{"formula": "the reaction Al(CH3CH(CH2)CH3)3* → Al(CH3CH(CH2)CH3)2* + CH3CH(CH2)CH3* on Al/Sc-terminated Al3Sc(111) precovered with 6.9 Cl per nm²", "case": "2.03 nm² cell", "xc": "harmonic transition-state theory on RPBE//rev-vdW-DF2", "remark": "the layer rearranges into a higher form than its reference, and a lower one may exist; may be too fast, as any rise to the separated fragments isn't counted; the reactant is unbound in this method, so this means little", "log10 of the rate constant of the forward reaction in s⁻¹ at 200 °C": 2.9, "log10 of the rate constant of the forward reaction in s⁻¹ at 300 °C": 4.6, "log10 of the rate constant of the forward reaction in s⁻¹ at 400 °C": 5.8}
{"formula": "elementary step Rh(CH₂CHCH₂)(CO)₂* → Rh(CO)₂* + CH₂CHCH₂* over Rh(111) in the presence of 7.9 preadsorbed CO species per nm²", "case": "cell cross-section 1.01 nm^2", "xc": "harmonic transition-state theory on optB88-vdW//rev-vdW-DF2", "remark": "the same calculation in rev-vdW-DF2 missed its lab check on clean surfaces' barriers; the barrier may be too high, as the path starts above the reactants' lowest state; the layer rearranges into a higher form than its reference, and a lower one may exist; a lower path may have been missed; may be too fast, as any rise to the separated fragments isn't counted", "log10 of the rate constant of the forward reaction in s⁻¹ at 200 °C": -5.4, "log10 of the rate constant of the forward reaction in s⁻¹ at 300 °C": -1.7, "log10 of the rate constant of the forward reaction in s⁻¹ at 400 °C": 1.0, "log10 of the reactive sticking coefficient at 300 °C, neglecting site blocking by the layer": -3.1}
{"formula": "gas-phase dissociation Ru(CO)2(tBu-dad) → Ru(CO)(tBu-dad) + CO", "case": "tBu-dad: 1,4-di-tert-butyl-1,4-diazabutadiene", "xc": "r2SCAN-D4//ωB97X-D3(BJ)", "remark": "not checked against measurements; a ground state's spin is unsure", "dissociation energy at 0 K [eV]": 2.05}
{"formula": "a-GaZnO (Ga:Zn = 1:2)", "case": "O atom (bonded to 2 Ga and 1 Zn; 3.25 Å from the defect) at interstitial H (charge -1; as a hydroxyl; nearest metals Zn at 2.5 Å, Ga at 2.5 Å, Zn at 2.6 Å, Ga at 2.7 Å and Zn at 2.8 Å)", "xc": "r2SCAN meta-GGA", "remark": "such values missed their lab check; a learned potential made the glass; it may ionize in a larger cell; metals trap two of the electrons, and in HSE06 such forms are almost never as stable as charge +1", "¹⁷O quadrupole coupling C_Q (eQV_zz/h) [MHz]": 4.22, "asymmetry parameter η of the electric field gradient tensor": 0.52}
{"formula": "Mg at the Mo(110)/TiN(111) coincidence interface with N-terminated TiN", "case": "Γ = 1/0.98 atoms/nm², 14:13 interface supercell, twisted by 0.8°, TiN lattice strained 0.2% and -2.7%", "xc": "DFT (PBEsol)", "remark": "the same calculation in r2SCAN missed its lab check; an idealized interface, with no sites tried inside the TiN; the fracture surfaces are metastable", "change in Griffith work of interfacial separation per solute atom (Rice-Wang, negative if embrittling), solute on the molybdenum fracture surface [eV]": -1.07}
{"formula": "amorphous Ga-Zn oxide (Ga:Zn = 1:1)", "case": "O atom (bonded to 2 Ga and 1 Zn; to 2 Ga and 2 Zn without the defect; 3.04 Å from the defect) at an O vacancy (charge +2; the missing O was bonded to 2 Ga and 1 Zn; nearest metals Zn at 2.5 Å, Ga at 2.9 Å, Ga at 2.9 Å, Zn at 2.9 Å and Ga at 3.1 Å)", "xc": "r2SCAN meta-GGA", "remark": "not checked against measurements; a learned potential made the glass; includes a lasting rearrangement of the glass; without the cell's charged background, about 0.2 eV higher per unit of positive charge; with the core hole its sign may differ", "initial-state O 1s core-level binding energy shift relative to the O average in the defect-free film [eV]": 0.65, "O 1s binding energy shift without final-state effects, relative to the same atom in the absence of the defect [eV]": -0.41}
{"formula": "gas-phase protonolysis TS for HfF₄ + CH₃CH(CH₃)OH → Hf(CH₃CH(CH₃)O)F₃ + HF", "case": "S = 0 pathway", "xc": "ωB97X-D3(BJ)", "breaking hafnium–fluorine bond distance [angstrom]": 2.31, "Mayer bond order for the Hf-F bond being cleaved": 0.33, "breaking hydrogen–oxygen bond distance [angstrom]": 1.39, "Mayer bond order for the H-O bond being cleaved": 0.24, "d(Hf–O) of the forming bond [angstrom]": 2.03, "Mayer bond order of the incipient Hf···O bond": 0.76}
{"formula": "a-HfO₂/a-InGaZnO₄ stack", "case": "O vacancy (charge 0; 0.9 Å into the amorphous InGaZnO4 from the interface; nearest its centre are Ga at 1.5 Å, Ga at 1.8 Å and O at 2.2 Å) in a stack", "xc": "PBEsol on HSE06 geometries", "remark": "atoms' shifts narrowly missed their lab check; one small model of the interface", "defect-induced O 1s core-level binding-energy shift without final-state effects, for an individual atom 3.2 Å from the defect centre [eV]": 0.14, "defect-induced Hf 4f core-level binding-energy shift without final-state effects, for an individual atom 3.2 Å from the defect centre [eV]": -0.13, "defect-induced O 1s core-level binding-energy shift without final-state effects, for an individual atom 3.3 Å from the defect centre [eV]": -0.06, "defect-induced O 1s core-level binding-energy shift without final-state effects, for an individual atom 3.4 Å from the defect centre [eV]": -0.15, "defect-induced In 3d core-level binding-energy shift without final-state effects, for an individual atom 3.5 Å from the defect centre [eV]": 0.17}
{"formula": "an O vacancy near the interface of amorphous Al2O3 on ZnO(11-20)", "case": "5.5 Å into the ZnO from interface 1, total charge 0, reaction: the O vacancy + H2 → 2 H on its cations", "xc": "r2SCAN + transition-state theory with a kT/h prefactor", "remark": "one path at one site in one model; not checked against measurements", "base-10 logarithm of the zero-point-corrected forward rate in s⁻¹ at 125 °C": 9.0, "base-10 logarithm of the zero-point-corrected forward rate in s⁻¹ at 400 °C": 10.8, "log10 k_r (s⁻¹, ZPE-corrected, T = 125 °C)": -5.2, "log10 k_r (s⁻¹, ZPE-corrected, T = 400 °C)": 2.4}
{"formula": "TiN(111), with a full layer of NH in the places of the next N", "case": "surface N atom (bonded to 3 Ti, and to Ti of the adsorbate; 0.1 Å above the adsorbate-free surface's top heavy atom) beside the adsorbed product of the step N-H* + TiF4 → N-TiF3* + HF, coverage 1.08 per nm²", "xc": "PBEsol ΔSCF on r2SCAN+rVV10 geometries", "remark": "its lab check passed, but had no case like this; an idealized termination; the product may have lower forms", "BE(N 1s) relative to the Fermi edge with single-line experimental calibration [eV]": 396.69, "ΔBE(N 1s) vs. the substrate peak [eV]": -0.74}
{"formula": "amorphous silicon oxycarbide with 9% C and no H (modelled as Si42C10O64)", "case": "reaction Si-O + H2S → Si-SH + H-O of one molecule with one Si-O bond, at one 1.67 Å bond picked for a low transition state and for a low product, with the attacked Si bonded to 4 O, and the leaving O to 2 Si at an angle of 133° to the bond", "xc": "transition-state theory on r2SCAN+rVV10", "remark": "not checked against measurements; the glass is a bond-switching model; no tunnelling or back reaction", "base-10 logarithm of the ZPE-inclusive rate prefactor in s⁻¹ at 25 °C": 12.1, "lg k at 400 °C (rate constant k in s⁻¹, reactant molecule already beside the bond)": 3.9, "log10 per-bond rate (s⁻¹, equilibrated with 1 bar of gas, 400 °C)": 0.9, "base-10 logarithm of the ZPE-inclusive rate prefactor in s⁻¹ at 400 °C": 11.5, "lg k at 900 °C (rate constant k in s⁻¹, reactant molecule already beside the bond)": 7.0, "log10 per-bond rate (s⁻¹, equilibrated with 1 bar of gas, 900 °C)": 3.0}
{"formula": "Cl occupying the oxygen site in underdense a-InGaZnO₄ (ρ = 5.24 g cm⁻³)", "case": "in place of an O atom that was bonded to Ga at 1.86 and 1.90 Å and Zn at 2.03 and 2.27 Å, Fermi level at the bottom of the conduction band, with 1/2 Cl₂ and 1/2 O₂ as references", "xc": "HSE06 (relaxed in HSE06)", "remark": "a learned potential made the glass; not checked against measurements; one site in one model; it settled at another place or with other bonds; includes a lasting rearrangement of the glass", "formation energy of the defect in the +1 charge state [eV]": 1.69}
{"formula": "amorphous Ga-Zn oxide (Ga:Zn = 2:1)", "case": "O atom (bonded to 1 Ga and 2 Zn at 1.81 to 1.92 Å), defect-free, quenched sample 7", "xc": "HSE06 on r2SCAN geometries", "remark": "such values missed their lab check; a learned potential made the glass", "¹⁷O quadrupole coupling C_Q (eQV_zz/h) [MHz]": 5.90}
{"formula": "zircon (ZrSiO₄)", "case": "N_O-P_Si, charge 0, Cs symmetry, local vibrational mode: the 2nd highest of 2, in a phonon gap", "xc": "RPBE at r2SCAN's lattice", "remark": "its lab check passed, but had no case like this; may lie within the host's longitudinal optical band", "harmonic wavenumber ν̃ [cm-1]": 680}
{"formula": "O vacancy in amorphous In2O3 (in cells of 150 atoms)", "case": "averaged over sites, Fermi level at E_C, chemical potential from ½O₂", "xc": "r2SCAN meta-GGA", "remark": "a learned potential made the glass; not checked against measurements", "formation energy of the defect in the +2 charge state [eV]": 1.26}
{"formula": "reaction AlH(CH3)2* → AlH(CH3)* + CH3* on Al-terminated θ-CuAl2(001) precovered with 3.8 (Cp) per nm²", "case": "cell cross-section 1.83 nm^2", "xc": "harmonic transition-state theory on RPBE//rev-vdW-DF2", "remark": "the barrier may be far too high, as the path may not begin at the reactant's lowest pose; the saddle has no imaginary mode on a rigid slab; the surface itself rearranges; the layer rearranges into a higher form than its reference, and a lower one may exist; the search may have missed a lower arrangement of the layer", "log10 of the reactive sticking coefficient at 300 °C, neglecting site blocking by the layer": -23.8}
{"formula": "AlNi", "sg": "Pm3̄m", "case": "silver atoms randomly occupying aluminum lattice sites, Al-site fraction 24%, overall site fraction 11.8/100, no phonons, direction-averaged", "xc": "LDA + Kubo-Greenwood on PBEsol geometries", "residual electrical resistivity [μΩ-cm]": 16.1, "residual electrical resistivity normalized by defect concentration [μΩ cm per % of sites]": 1.4}
{"formula": "a-InZnO (In:Zn = 2:1)", "case": "O atom (neighbours In at 2.14 Å (which has 6 O), In at 2.14 Å (6 O), In at 2.16 Å (6 O), In at 2.26 Å (6 O)), pristine, quenched model 8, 1 eV broadening, energies calibrated against the measured ZnO peak", "xc": "r2SCAN with a full core hole", "remark": "not checked against measurements; a learned potential made the glass", "X-ray absorption cross-section σ at O K-edge peak 1 of 2 [Mb]": 0.99, "oxygen K-edge photoabsorption cross section at peak 2 of 2 [Mb]": 1.00}
{"formula": "clean W(110) surface", "case": "band of the antisymmetric W-O stretch of O bonded to three W (2 modes per cell) at the reacting site after the step MoO2Cl2 → MoOCl2* + O*, supercell cross-section 1.1 nm²", "xc": "r2SCAN+rVV10", "remark": "such values missed their lab check in r2SCAN+rVV10; the product may have lower forms", "ν̃_harm of the band's lowest-wavenumber component [cm-1]": 378, "highest harmonic frequency in the band [cm-1]": 398}
{"formula": "wurtzite ZnO co-doped with Li (4.17% of cation sites) and B (4.17% of cation sites)", "case": "zero stress, one Zn₄₄Li₂B₂O₄₈ SQS supercell, best unconstrained minimum-energy path found for switching 48 f.u.", "xc": "r2SCAN+rVV10", "remark": "not checked against measurements", "energy barrier for polarization reversal [meV per formula unit]": 61.5}
{"formula": "Si₃N₄/Al₀.₂₅Ga₀.₇₅N (polar faces)", "case": "N atom (bonded to 4 Si at 1.78 to 1.96 Å; 2.1 Å from the defect's centre; 4.1 Å into the amorphous Si3N4 from the interface at the N face (000-1) of Al0.25Ga0.75N) at an N vacancy (charge +3; 4.0 Å into the amorphous Si3N4 from the interface at the N face (000-1) of Al0.25Ga0.75N) in a stack", "xc": "r2SCAN ΔSCF on HSE06 geometries", "remark": "atoms' shifts narrowly missed their lab check; one small model of the interface; includes this model's interface dipole", "N 1s BE shift (reference: mean line position inside defect-free Al₀.₂₅Ga₀.₇₅N) [eV]": 2.58}
{"formula": "the aqueous oxidation of the Si-Si bond of SiF3-SiH2OH (a cluster model of silicon) by HO2⁻", "case": "3 further explicit waters, etchant at 1 mol/L, multistep oxidation", "xc": "r2SCAN-D4/SMD//B3LYP-D4", "remark": "this method missed its lab check; the change with temperature is unreliable", "log10 of the Eyring rate constant per bond (s⁻¹) at 80 °C and 1 M etchant": 6.0}
{"formula": "TiF₄/F-covered γ-TiAl(110) (Al-terminated, 17.5 F/nm²)", "case": "cell cross-section 1.37 nm^2", "xc": "rev-vdW-DF2", "remark": "this method missed its lab check on clean surfaces; the surface itself rearranges; the layer rearranges into a lower form than its reference; an adsorbed state may be short-lived; the layer has a lower arrangement that the search missed; the search may have missed a lower arrangement of the layer; may include a further rebuilding of the surface; it binds differently on the clean surface", "shift in adsorption energy vs. the clean surface (positive if weaker) [eV]": 2.20}
{"formula": "antimony-doped 2H-MoTe₂ (P63/mmc) at a doping level of 5.4×10²⁰ atoms/cm³ (2.08% Te-site substitution)", "case": "ordered uncharged dopants in a bulk layered crystal, r2SCAN+rVV10-optimized lattice of the undoped material, spin-orbit effects ignored", "xc": "TASK on r2SCAN+rVV10 geometries", "remark": "the same calculation in HSE06 missed its lab check", "increase in the optical gap ΔE_g,opt (undoped host, rigid bands, equal hole density) [eV]": 0.100, "optical effective mass of the undoped host at the same hole concentration in the rigid-band approximation [mₑ]": 1.13, "unscreened free-carrier plasma energy from rigid emptying of the undoped host's valence bands to the same hole concentration [eV]": 0.813}